{"compound": "MoReS2Te2", "space_group": "Imm2", "method": "PBEsol", "remark": "doubtful: the average over energy may be far from the value at the Fermi level itself, and can even change the other way", "density of states within about 0.4 eV of the Fermi energy [states/eV per atom]": 0.396}
{"compound": "hexagonal close-packed Ca", "method": "PBEsol", "remark": "doubtful", "density of states within about 0.4 eV of the Fermi energy [states/eV per atom]": 1.304}